DFT results

VASP (PBEsol with hybrid band edges) gives SnSe, doped with 10^18.1 cm⁻³ Na, grown at 300 °C with anion share 1 (remark: an upper limit) a log10(compensating charge concentration [cm^-3]) of 12.